Simulation summary

MgBi2O6 in No. 162 by DFT (PBEsol) (remark: doubtful: the gap is so narrow that the bands may be inverted) -> hole eff. mass (directional harmonic avg.) 3.460 mₑ
In3GaN2As2 in No. 8, -1% biaxial strain in the (010) plane by PET-MAD-S 1.6+D3(BJ) (machine-learned potential) -> ΔE vs. the undeformed cell 2.106 meV atom⁻¹, mean in-plane stress (negative in compression) -1.747 GPa
PdIn2 in No. 166, on the lattice of AgIn2 by DFT (PBEsol) (remark: without LO-TO splitting) -> top zone-centre optical mode 130 cm-1
BaScPdCd in No. 160 by r2SCAN meta-GGA (remark: without LO-TO splitting) -> top zone-centre optical mode 214 cm-1
CuAlSTe in No. 24 by r2SCAN meta-GGA -> formation enthalpy -0.64 eV per atom
CaBe5As4 in No. 164 by PET-MAD-S 1.6 (machine-learned potential) -> cell volume per atom 15.7 Å³/atom
SiCO2Cl in No. 12 by r2SCAN meta-GGA -> calculated smallest direct gap 1.697 eV
CoCu2In2 in P3m1, at 16 GPa by r2SCAN meta-GGA -> calculated band gap 0.00 eV
IrGe2 in No. 58 by DFT (PBEsol) -> cell volume per atom 16.9 Å³/atom
silver aluminium sulfide (AgAlS2) in No. 156, -3% biaxial strain in the (0001) plane by DFT (PBEsol) -> softest optical mode frequency at q = 0 (negative if unstable) 43.15 cm-1, mean high-frequency relative permittivity 8.286, isotropically averaged refractive index n(λ → ∞) 2.879, double refraction (ne − no) 0.244; vs observed: unstrained AgAlS2 (chalcopyrite, I-42d): refractive index 2.3
YRuRhAs2 in No. 119 by r2SCAN meta-GGA -> density of electronic states g(E) within roughly 0.2 eV on either side of the Fermi level 0.441 states/eV per atom, unscreened plasma energy averaged over polarisation directions 3.931 eV, ab-plane unscreened plasma frequency 3.284 eV, intraband plasma frequency ωp (E ∥ c) 4.980 eV, ρ × λ (directional average) 16.64 10⁻¹⁶ Ω m², in-plane ρλ product 20.91 10⁻¹⁶ Ω m²
CaLa in P4/nmm by mBEEF -> formation enthalpy 0.02 eV per atom
MgZnO2 in No. 123, -1.5% uniaxial strain along [110] by PET-MAD-S 1.6 (machine-learned potential) -> cell volume per atom 9.5 Å³/atom
NaLiAu2F8 in No. 12 by SevenNet-0 (machine-learned potential) -> cell volume per atom 15.1 Å³/atom
OsAlO4 in No. 14 by DFT-LDA -> formation enthalpy -2.27 eV per atom
SrIrCuZn in No. 160, -1.5% uniaxial strain along [1-100] by HSE06 hybrid DFT (remark: without LO-TO splitting) -> top zone-centre optical mode 241 cm-1
ScAl2B6 in No. 191 by HSE06 hybrid DFT -> density of electronic states g(E) within roughly 0.2 eV on either side of the Fermi level 0.159 states/eV per atom, GH 155.9 GPa, E_Hill 371.3 GPa, elastic stiffness coefficient c11 554.9 GPa, elastic stiffness coefficient c12 100.6 GPa, elastic stiffness coefficient c13 33.94 GPa
Sn2ZrSe6 in No. 148 by HSE06+D3(BJ) -> softest optical mode frequency at q = 0 (negative if unstable) 14.61 cm-1
cubic cesium tantalate by HISS+SOC -> calculated smallest direct gap 3.408 eV
W3N in P6322 by r2SCAN meta-GGA -> 300 K lattice-scattering resistivity in the basal plane 55.94 micro-ohm cm, phonon-limited resistivity along the c axis at room temperature 48.23 micro-ohm cm, electron-phonon coupling parameter 0.883, electron MFP at room temperature 2.511 nm
NiTa2S2O4 in Cm by PBEsol+DMFT -> largest paramagnetic-state d-shell local moment at long times 1.873 Bohr magnetons, maximum equal-time d-shell moment 1.914 Bohr magnetons
Ba2CaSeO6 in No. 225 by HSE06+BSE -> binding energy Eb of the lowest-energy direct exciton 0.985 eV, real part of the complex refractive index at 589 nm with excitonic effects 2.008
TiTaMo2 in No. 47 by r2SCAN+SOC -> formation enthalpy -0.07 eV per atom
Ti5In in No. 123 by r2SCAN meta-GGA -> out-of-plane (c-axis) ρλ product 99.67 10⁻¹⁶ Ω m²